Compound  System  Method  Remark  Result
otherwise Cl-covered Si(001)-2×1  reaction H2S(g) → SH* + H* (dissociative adsorption) at the two atoms of one dimer (bare Si and bare Si), 2.36 nm² cell  r2SCAN+rVV10  this method missed its lab check on barriers  Ea from the adsorbed state 0.23 eV; transition-state energy relative to the separated reactants -0.94 eV; reverse activation barrier Ea(rev) 1.86 eV
α-cristobalite SiO2(101) surface with 4.9 single silanols/nm²  etch step (*O)2ZrF2 + H2O(g) → (*O)ZrF2(OH)···*OH (H2O adding across the Zr-O back bond; once the site has reacted with 1 HF; Zr in place of the reacting Si atom; the site also has a dative bond to *OH), in-plane cell area of 1.63 nm²  r2SCAN+rVV10  this method missed its lab check on barriers  Ea (from the adsorbed state) 0.79 eV; transition-state energy relative to the separated reactants -0.21 eV; backward barrier 0.04 eV